According to PBEsol, Y2NiAs2 (P6_3/mmc) (remark: without LO-TO splitting) has a highest optical phonon frequency at Γ of 262 cm⁻¹.
At the r²SCAN+rVV10 level, an ultrathin sheet of Hf3TiS3Se5 (Pm) (2 layers) shows a CBM depth below vacuum of 5.46 eV.
According to vdW-DF, N substituting for O (site 1 of 3) in MgLa2HfO6 (P21/c) (1 in 24) (remark: doubtful: it includes the strain energy of another functional's geometry) has a ΔE_sub of 5.27 eV.
According to r2SCAN, a Mn dopant on a Cu site in HfCuAl5 (P4/mmm) (1 in 4) has a lattice parameter a of 4.128 Å, a c of 6.703 Å, an average of the 8 shortest interatomic distances from the doping site of 2.420 Å and an atomic volume change ΔΩ/Ω0 of -0.549 %.